We ran ωB97M-V//r²SCAN+rVV10 with a CCSD(T) cluster correction on the ligand transfer F* + HBr → Br* + HF, which hands Br to a top Si atom (originally bonded to 3 O and 1 F) on amorphous SiO<sub>2</sub> with 4.1 F/nm² (periodic surface cell, 1.45 nm² in area) (remark: not checked against measurements; one patch of a glass that a learned potential made; the surface is metastable, as it has a lower form) and found that its ΔE<sub>ads</sub> before reaction (negative if bound) is -0.34 eV, its reaction energy from the separated reactants to the separated products is 0.67 eV, its reaction energy from the separated reactants to the adsorbed products, before desorption is 0.51 eV and its energy of the desorbed gaseous product relative to its adsorbed state is 0.15 eV.
When the reaction Si-H* + Zr(NMe2)4 → Si-NMe2* + ZrH(NMe2)3 (ligand's swap with surface hydrogen) on 2×1-reconstructed Si(100) surface with each dimer atom capped by a single hydrogen atom (simulation box cross-sectional area: 1.18 nm2) is calculated with HSE06-D3(BJ)//r²SCAN+rVV10 with a ωB97M-V cluster correction (remark: not checked against measurements), the ΔE<sub>ads</sub> of the pre-reaction complex (negative when bound) is -0.78 eV, the reaction energy from separated reactants to separated products is 0.30 eV, the reaction energy from isolated reactants to adsorbed products (before desorption) is -0.90 eV and the energy change on desorption of the product molecule (adsorbed → gas) is 1.20 eV.
When the etch step (*Ge)(*Si)GeF2 + HF(g) → (*Ge)GeF3 + *SiH (HF breaking the Ge-Si back bond; once the site has reacted with 1 F2) on Si<sub>0.5</sub>Ge<sub>0.5</sub>(100)-(2×1):F (one F per dimer atom) (reacting Ge with initial Ge–F 1.72, 1.78 Å, Ge–Si 2.40 Å and Ge–Ge 2.43 Å, 2.40 Å bond cleaved, 1.22 nm² supercell) is calculated with rev-vdW-DF2//r²SCAN+rVV10 (remark: not checked against measurements; one random arrangement of the alloy), the ΔE<sub>ads</sub> prior to reaction (< 0 when bound) is -0.46 eV and the reaction energy from separated reactants to product is -0.17 eV.
When the etch step Br2(g) → Br (on a further Ge) + Br (on a further Ge), with the surface's Ge-Ge and Ge-Ge parted, and Ge-F formed, and Ge-F parted (the first reaction of Br2 near the Ge-Ge back bond of (*Ge)GeF3; once the site has reacted with 2 F2) on Ge(111), with one F on each top Ge atom (1.25 nm² cell) is calculated with HSE06-D3(BJ)//r²SCAN+rVV10 (remark: not checked against measurements; an adsorbed atom starts beneath the surface), the ΔE<sub>ads</sub> before reaction (negative if bound) is -0.27 eV and the reaction energy from the separated reactants to the product is -0.34 eV.
When the etch step PF3(g) → F (on 1 Al) + PF2 (on 1 Al and 1 O), with the surface's Al-O parted (PF3 breaking its P-F bond) on pristine α-Al<sub>2</sub>O<sub>3</sub>(0001) (simulation box with 1.37 nm² in-plane area) is calculated with RPBE//r²SCAN+rVV10 (remark: not checked against measurements), the ΔE<sub>ads</sub> prior to reaction (< 0 when bound) is -0.09 eV and the reaction energy from separated reactants to product is -1.26 eV.
We ran rev-vdW-DF2//r²SCAN+rVV10 on the etch step (*N)2(*NH)SiF + HCl(g) → (*N)(*NH)SiClF + *NH (HCl breaking the Si-N back bond (to *N)) on a-Si<sub>3</sub>N<sub>4</sub> (4.3 F nm⁻², 4.3 NH nm⁻²) (fourfold-coordinated Si, initially 1.59 Å from F and 1.69/1.80/1.84 Å from its N neighbors, 1.80 Å bond dissociates, 1.16 nm² simulation cell) (remark: not checked against measurements; one patch of a glass that a learned potential made; one site of one small amorphous model; the surface is metastable, as it has a lower form) and found that its ΔE<sub>ads</sub> prior to reaction (< 0 when bound) is -0.39 eV and its reaction energy E<sub>rxn</sub> of product formation at the best site located, referenced to infinitely separated reactants is -1.40 eV.
We ran rev-vdW-DF2//r²SCAN+rVV10 on the reaction GeH4(g) + H* → GeH3* + H2(g) (exchange with a surface group; the molecule's H atom bonds to the surface group's H atom, and the rest of the molecule stays on the surface) at a surface N adatom on H-covered InN(0001)-2×2 with N adatoms (1.30 nm² cell) (remark: not checked against measurements) and found that its adsorption energy of the reactant before it reacts (negative values mean binding) is -0.24 eV, its reaction energy from separated reactants to separated products is 0.00 eV, its reaction energy from separated reactants to adsorbed products, before desorption is -0.06 eV and its energy needed to release the adsorbed product into the gas phase is 0.07 eV.
When the reaction N2H4(g) + H* → N2H3* + H2(g) (exchange with a surface group; the molecule's H atom bonds to the surface group's H atom, and the rest of the molecule stays on the surface) at a surface Ga atom on GaN(0001) surface with hydrogen adatoms (75% H coverage of the top-layer atoms, lateral cell area 1.05 nm²) is calculated with ωB97M-V//r²SCAN+rVV10 (remark: not checked against measurements), the adsorption energy of the reactant before it reacts (negative values mean binding) is -1.91 eV, the reaction energy from separated reactants to separated products is -1.30 eV, the reaction energy from separated reactants to adsorbed products, before desorption is -1.54 eV and the energy needed to release the adsorbed product into the gas phase is 0.24 eV.
We ran r²SCAN+rVV10 on the ligand transfer Cl* + CF3COOH → CF3COO* + HCl, which hands CF3COO to a top Mg atom (originally bonded to 5 Cl) on (10-14) surface of MgCl<sub>2</sub> (periodic surface cell, 1.56 nm² in area) (remark: not checked against measurements) and found that its ΔE<sub>ads</sub> before reaction (negative if bound) is -1.04 eV, its reaction energy from the separated reactants to the separated products is -0.10 eV, its reaction energy from the separated reactants to the adsorbed products, before desorption is -0.49 eV, its energy of the desorbed gaseous product relative to its adsorbed state is 0.39 eV and its energy of the separated products relative to the separated reactants, in the most stable surface configuration found is -0.23 eV.
We ran r²SCAN+rVV10 on the reaction O-H* + SiCl4 → O-SiCl3* + HCl (first ligand exchange) on hydroxylated wurtzite ZnO(10-10) with 3.0 terminal OH, 3.0 bridging OH and 3.0 H<sub>2</sub>O per nm² (slab model with a 1.34 nm² lateral cell) (remark: not checked against measurements) and found that its adsorption energy of the reactant before it reacts (negative values mean binding) is -0.76 eV, its reaction energy for the lowest-energy site found, between separated reactants and separated products is -0.78 eV and its reaction energy from separated reactants to adsorbed products, before desorption is -0.19 eV.
When the ligand transfer Cl* + SiI(CH3)3 → I* + SiCl(CH3)3, which hands I to a top Cu atom (originally bonded to 3 Cl) on CuCl(110) (1.60 nm² cell) is calculated with rev-vdW-DF2//r²SCAN+rVV10 (remark: not checked against measurements; the whole slab distorted, so it may not be the real surface), the ΔE<sub>ads</sub> before reaction (negative if bound) is -0.62 eV, the reaction energy from the separated reactants to the separated products is -0.37 eV, the reaction energy from the separated reactants to the adsorbed products, before desorption is -0.63 eV, the energy of the desorbed gaseous product relative to its adsorbed state is 0.26 eV and the energy of the separated products relative to the separated reactants, in the most stable surface configuration found is -0.67 eV.
When the etch step (*C)2(*CH)CH + HCl(g) → (*C)2CHCl + *CH2 (HCl breaking the C-C dimer bond) on diamond(100)-(2×1), with one H on each dimer atom (simulation box with 1.01 nm² in-plane area) is calculated with r²SCAN+rVV10 (remark: not checked against measurements), the ΔE<sub>ads</sub> prior to reaction (< 0 when bound) is -0.17 eV and the reaction energy from separated reactants to product is 1.41 eV.
We ran r²SCAN+rVV10 on the reaction AlCH3(g) + H* → AlH(CH3)* (insertion in a surface bond) at a surface C atom at a step's edge on 4H-SiC(0001) with bilayer steps and an adsorbed H layer (slab model with a 2.62 nm² lateral cell) (remark: not checked against measurements) and found that its adsorption energy of the reactant before it reacts (negative values mean binding) is -0.32 eV and its reaction energy relative to the separated reactants is -1.46 eV.
When the reaction TiCl4 → TiCl3* + Cl* (dissociative adsorption) on bare monoclinic HfO<sub>2</sub>(-111) (simulation box cross-sectional area: 1.31 nm2) is calculated with r²SCAN+rVV10 (remark: not checked against measurements), the ΔE<sub>ads</sub> of the pre-reaction complex (negative when bound) is -3.14 eV, the reaction energy relative to the separated reactants is -3.05 eV and the reaction energy from infinitely separated reactants to the product, best site found is -3.12 eV.